{"compound": "a-InGaZnO4 at a low density of 5.24 g/cm³", "system": "O atom (bonded to 2 Ga and 1 Zn; 2.47 Å from the defect) at interstitial H (charge +1; as a hydroxyl; nearest metals Ga at 2.3 Å, Zn at 2.6 Å, In at 2.6 Å, Zn at 3.1 Å and Zn at 3.4 Å)", "method": "HSE06 on r2SCAN geometries", "remark": "such values missed their lab check; a learned potential made the glass", "¹⁷O quadrupole coupling constant (C_Q) [MHz]": 4.15}